Simulation summary

crystal, system, method, remark, Na–C distance to the 2 nearest C neighbors [Å], Na–C stretching force constant for the 2 nearest C neighbors [eV/Å²], 3rd to 4th shortest Na–C interatomic distance [Å], k_stretch(Na–C) for the 3rd–4th nearest C [eV/Å²], separation between sodium and its 5th closest neighboring carbon atom [Å], spring constant along the line from sodium to the 5th closest carbon atom [eV/Å²]
cubic diamond (C), "sodium interstitial defect (Na_i), q = -1", HSE06, "from a small supercell, whose images affect the defect strongly", 1.72, 28.9, 1.80, 20.7, 1.83, 22.7